CaLa2Pd3 (space group P4/mmm), Sr substituting for La, 1 in 8 by r2SCAN+D3(BJ)-ATM → density of states within about 0.4 eV of the Fermi energy 0.528 states/eV per atom
ZrPd4Zn5 (space group P4/mmm), (110) surface, 4.3 Å film by DFT (r2SCAN) → vacuum work function 4.47 eV
ordered Mg<sub>0.125</sub>Zn<sub>0.875</sub>Se<sub>0.125</sub>Te<sub>0.875</sub> (space group Pmm2) by hybrid DFT (HSE06) → formation energy per atom -0.70 eV per atom
MoGaO4 (space group I41md), (110) surface, 4.6 Å film by hybrid DFT (HSE06) (remark: doubtful: it includes the strain energy of another functional's geometry) → surface formation energy 0.95 J/m²
Na<sub>2</sub>Li<sub>2</sub>SrP<sub>2</sub> (space group R-3m), neutral vacant phosphorus site, 49-atom simulation cell, with respect to the elemental phases by DFT (r2SCAN) → E<sub>form</sub> 4.17 eV
WMo2CrN4 (space group P-6m2), (11-20) surface, 7.0 Å film by BEEF-vdW → vacuum work function 4.63 eV
Sr<sub>3</sub>BeN<sub>2</sub>O (space group P4/mmm), gallium-on-beryllium substitution, on 1 of 4 sublattice sites by MACE-MPA-0 (machine-learned potential) → substitutional energy 1.44 eV
Cd<sub>4</sub>SnS<sub>4</sub>Se (space group Cm), neutral vacant sulfur site (site 3 of 4), 30-atom simulation cell, with respect to the elemental phases by DFT (PBEsol) → E<sub>form</sub> 2.72 eV
Be<sub>3</sub>ZnTeS<sub>3</sub> (space group R3m) by optPBE-vdW → theoretical bandgap energy 1.73 eV
Ca<sub>2</sub>OS (space group Pmmn) by hybrid DFT (HSE06) → theoretical bandgap energy 3.59 eV
SrAu2AgGe (space group Imm2) by DFT (r2SCAN) → density of states within about 0.2 eV of the Fermi energy 0.408 states/eV per atom
B<sub>2</sub>NP (space group Pmc2<sub>1</sub>) by PET-OMAD-S (machine-learned potential) → Hill-averaged shear modulus G<sub>H</sub> 197.7 GPa, isotropic Young's modulus in the Voigt–Reuss–Hill (VRH) scheme 456.6 GPa, Voigt-Reuss-Hill Poisson ratio ν<sub>VRH</sub> 0.155, H<sub>V</sub> (empirical estimate) 29.85 GPa, longitudinal wave speed c<sub>L</sub> in a polycrystal 12.27 km/s, transverse wave speed c<sub>T</sub> in a polycrystalline solid 7.840 km/s